First-principles data

## Ga2AlP2Sb (Cm)
PBEsol results
Voigt–Reuss–Hill shear modulus: 42.06 GPa
Young's modulus E in the Hill approximation: 105.7 GPa
polycrystalline Poisson's ratio ν (Hill average): 0.256
estimated Vickers hardness (empirical correlation): 6.352 GPa
longitudinal sound velocity v_l (polycrystalline): 5.486 km/s